compound; symmetry; system; functional; average outward relaxation of the first-neighbor shell around the defect [Å]; max. displacement of host atoms [Å]
TiNbH4; #166; neutral point defect Nb_Ti, 24-atom cell; PBEsol; 0.033; 0.039
ScZrCu2; #123; neutral point defect V_Sc, 32-atom cell; PBEsol; 0.130; 0.164
MoGeSi; #107; neutral point defect Mo_Si, 27-atom cell; PBE; 0.009; 0.021
NbW2SnS8; P-6m2; neutral S vacancy (site 1 of 4), 36-atom cell; rev-vdW-DF2; 0.017; 0.095
MgLaGa; P31m; neutral Mg vacancy, 27-atom cell; r2SCAN; -0.002; 0.180
HfZr2TiSi8; #8; neutral point defect V_Si (site 7 of 8), 36-atom cell; r2SCAN; 0.012; 0.085
InGa2Sb3; #119; neutral point defect V_Ga, 30-atom cell; PBEsol; -0.384; 0.453
YAl2N3; #164; neutral point defect V_Y, 24-atom cell; PBE; 0.083; 0.096
monoclinic ZrO2; P21/c; neutral O vacancy (4-fold site), 24-atom cell; PBE; 0.004; 0.074
hexagonal RhB; -; neutral point defect V_B, 32-atom cell; PBEsol; -0.023; 0.157
α-LiH2N; I-4; neutral N vacancy, 32-atom cell; PBEsol; -0.488; 1.368
In3PAsSb; #156; neutral point defect P_As, 24-atom cell; PBEsol; -0.059; 0.086
W3MoSSe7; #156; neutral point defect V_W (site 3 of 3), 36-atom cell; PBE+D3(BJ); 0.007; 0.130
TaSi4C5; #156; neutral point defect V_Si (site 1 of 4), 40-atom cell; PBEsol; 0.251; 0.275
TaNb2C3; P2/m; neutral Nb vacancy (site 3 of 3), 24-atom cell; r2SCAN; 0.047; 0.088
ordered Ge0.4Si0.6; #8; neutral point defect V_Ge (next to 1 Ge and 3 Si), 30-atom cell; PBEsol; -0.599; 2.243